DFT results

Pb3SnS2Se2 [Pmmm, #47] by PET-OMAD-S (machine-learned potential) => lowest zone-centre optic mode frequency (negative when imaginary) -68.58 1/cm
ordered Mg0.25Zn0.5Hg0.25Se [Pmm2, #25], +0.5% equibiaxial strain in (001) by DFT (PBE) => lowest zone-centre optic mode frequency (negative when imaginary) 28.10 1/cm
InKH2O2 [C2] by DFT (PBEsol) => lowest zone-centre optic mode frequency (negative when imaginary) -49.08 1/cm
MoRu [P4/mmm, #123] by DFT (PBEsol) => lowest zone-centre optic mode frequency (negative when imaginary) 156.8 1/cm